Simulation summary

formula  space group  case  theory  remark  total energy with respect to the P1 configuration with 40% unlike-atom pairs [meV atom⁻¹]
RuCo3NiAg3  P1  P1 order with 47% unlike pairs  HSE06 hybrid DFT  doubtful: it includes the strain energy of another functional's geometry  -12.13